Simulation summary

## initially bare Ru(10-10), after adsorbing 1.1 O per nm², reaction O(g) → O(surface), 0.92 nm² cell
rev-vdW-DF2//r2SCAN+rVV10 results
remark: r2SCAN+rVV10 missed its lab check; its electronic state is in doubt; r2SCAN+rVV10's magnetism here may be an artefact
ΔE<sub>r</sub> averaged over coverage from 0 to this value: -5.94 eV

## amorphous InGaZnO<sub>4</sub>, O atom (bonded to 3 In and 1 Zn; 2.82 Å from the defect) at an O vacancy (charge 0; the missing O was bonded to 3 In and 1 Ga; nearest metals Ga at 1.4 Å, In at 1.9 Å, In at 2.2 Å, In at 2.6 Å and Ga at 3.4 Å)
LAK on r2SCAN geometries results
remark: such values missed their lab check; a learned potential made the glass
¹⁷O QCC (C_Q): 3.42 MHz

## Rh(111) with adsorbed CH<sub>3</sub>C(CH<sub>3</sub>)NH
detailed balance with unit sticking on r2SCAN+rVV10//rev-vdW-DF2 results
remark: the same calculation in rev-vdW-DF2 missed its lab check on binding energies; the slab's lower magnetic state isn't used
log10 of the rate constant for desorption in s⁻¹ at 200 °C: -1.3
log10 of the rate constant for desorption in s⁻¹ at 300 °C: 2.1
log10 of the rate constant for desorption in s⁻¹ at 400 °C: 4.5

## 4H-SiC (P63mc), Ge on Si's site next to a vacancy of C, 4H polytype, charge +2, on the C site with 4 Si at 1.89 Å and the Si site with 4 C at 1.89 to 1.90 Å, atom: C with 3 Si at 1.87 to 1.91 Å and 1 Ge at 1.95 Å, 2.0 Å from the defect
HSE06 ΔSCF on r2SCAN geometries results
remark: such values missed their lab check
C 1s BE shift referenced to the same crystallographic site in the pristine host: 0.87 eV
C 1s binding energy minus its site-averaged value in the defect-free lattice: 0.90 eV

## isolated slab with 6 metal-atom layers built from bulk P42/nmc HfO<sub>2</sub> in the (110) orientation, reference cell for hkl: 3.6 × 3.6 × 5.2 Å, adsorbate loading per face: 1 H<sub>2</sub>O per 26 Å²
one-shot HSE06 on r2SCAN+rVV10 orbitals and geometries results
remark: the same calculation in r2SCAN+rVV10 missed its lab check; it may have no barrier to the lower form; the bare film was held to its symmetry; only metastable
E<sub>ads</sub> per H<sub>2</sub>O on the clean slab (negative if exothermic): -1.784 eV

## single Ca atom on unsupported graphene with a six-carbon pore, one hexagon in size, whose 6 pore-edge atoms are substituted by O, as adsorbed
r2SCAN+rVV10 results
remark: the spin state depends on the k-mesh
Hirshfeld magnetic moment of Ca: 0.71 μB
total spin magnetic moment: 1.53 μB

## α-aluminum oxide (No. 167), substitutional magnesium impurity at the aluminum site complexed with an aluminum vacancy (MgAl–VAl), charge -1, spin 1/2, about C1 symmetry, nucleus: O with 3 Al at 1.82 to 1.94 Å and 1 Mg at 1.94 Å, 2.69 Å from the atom with the most spin
PBEsol on HSE06 geometries results
remark: the ground state is unsure
¹⁷O hyperfine coupling (A<sub>xx</sub> + A<sub>yy</sub> + A<sub>zz</sub>)/3: -2.57 MHz
¹⁷O dipolar hyperfine coupling T (A∥ = a<sub>iso</sub> + 2T): -4.68 MHz
nuclear quadrupole coupling constant of ¹⁷O: 1.99 MHz
atomic spin population (Voronoi partitioning): 0.027 electrons

## freestanding (110)-oriented nonpolar Pbcn Hf<sub>0.5</sub>Zr<sub>0.5</sub>O<sub>2</sub> thin film with a thickness of 2 cation layers, hkl relative to a 5.0 Å × 5.7 Å × 5.2 Å cell, alternating Hf and Zr cation planes, unpassivated
r2SCAN+rVV10 results
remark: not checked against measurements; the film left that phase as it relaxed, and what it became depends on the search
excess normal force per unit width per face along the 5.21 Å cell edge (positive in tension): -1.06 N/m
surface excess stress per side of the slab, at right angles to the 5.21 Å cell axis (negative if compressive): 1.64 N/m
magnitude of the excess stress σ<sub>xy</sub> per face (x along the 5.21 Å cell edge): 2.69 N/m

## interstitial S inside the layer of free-standing Janus 2H-MoSSe monolayer
r2SCAN+rVV10 results
remark: the same atoms are lower as another defect; not checked against measurements
binding energy of the free neutral atom to the sheet (positive if bound): -1.90 eV

## a-InGaZnO (In:Ga:Zn = 5:1:6) with one O atom replaced by F, net charge +1, twofold-coordinated fluoride, Ga–F = 1.86 Å, Zn–F = 2.01 Å
r2SCAN results
remark: a learned potential made the glass
highest harmonic LVM wavenumber of the defect in a rigid host: 479 cm-1
Bader charge q<sub>Bader</sub> of that F: -0.79 e

## Cu_Si defect 0.6 Å beneath the Ni-terminated (100) surface of δ-Ni<sub>2</sub>Si, indexed with b < a < c
BEEF-vdW on rescaled rev-vdW-DF2 geometries results
remark: the same calculation in rev-vdW-DF2 missed its lab check on pure metals; the clean slab may be magnetic
ΔE<sub>sub</sub> (Cu from Cu(s), Si to Si(s)): 1.85 eV

## amorphous SiO<sub>2</sub> with 4.1×10¹⁴ OH/cm², reaction EtOH → OEt* + H* (by O-H scission, opening one of the surface's Si-O bonds; EtOH = ethanol), at a gas pressure of 10 Pa, in a 1.45 nm² simulation cell
transition-state theory on ωB97M-V//r2SCAN+rVV10 results
remark: r2SCAN+rVV10 missed its lab check on sticking probabilities; a lower path may exist; one patch of a glass that a learned potential made; the slab has a lower form; with estimated vibrations
log k (base 10, k in s⁻¹) for the surface reaction from the adsorbed state at 250 °C: 0.0

## the reaction AlCpI* → AlI* + (Cp)* on Al-terminated γ-TiAl(110)
rev-vdW-DF2 results
remark: this method puts whole depositions too far uphill
reaction energy for separately adsorbed reactants and products: 0.21 eV

## amorphous TiO<sub>2</sub> with 4.1×10¹⁴ OH/cm², reaction O-H* + HfCl4 → O-HfCl3* + HCl at a full inhibitor layer of 3-hexyne (bound by hexyne + H* → C6H11*; 2.7 per nm²), less one molecule per cell,, at a gas pressure of 10 Pa, in a 1.46 nm² simulation cell
transition-state theory on rev-vdW-DF2//r2SCAN+rVV10 results
remark: not checked against measurements; an unconfirmed saddle; one patch of a glass that a learned potential made; the separated products may be too high; with estimated vibrations
log10 of the net turnover frequency in s⁻¹ at 150 °C, neglecting competing reactions: -0.3
log10 of the net turnover frequency in s⁻¹ at 250 °C, neglecting competing reactions: 2.5
log10 of the net turnover frequency in s⁻¹ at 350 °C, neglecting competing reactions: 3.9

## Si(100)-(2×1), with one H on each dimer atom, then modified (H replaced by F: 0.8 per nm²), recoil ejection of F from the surface, kick along the outward normal to the F atom, which has 1 F-Si bond to the surface and is outermost, 1.18 nm² cell at 0 K, one trajectory after a recoil of 6.766 eV
r2SCAN molecular dynamics results
restoring force on the fluorine atom at t = 6.78 fs: 3.79 eV/Å
restoring force on the fluorine atom at t = 14.87 fs: 2.94 eV/Å
restoring force on the fluorine atom at t = 23.87 fs: 2.12 eV/Å
restoring force on the fluorine atom at t = 35.87 fs: 1.14 eV/Å
restoring force on the fluorine atom at t = 49.37 fs: 0.56 eV/Å
restoring force on the fluorine atom at t = 65.87 fs: 0.28 eV/Å

## gaseous AgCl(PMe3), name: chloro(trimethylphosphine)silver
ωB97M-V//ωB97X-D3(BJ) results
remark: not checked against measurements; the ion is at best metastable; a dipole-bound anion wouldn't show in this basis
adiabatic electron affinity (EA_a): -0.11 eV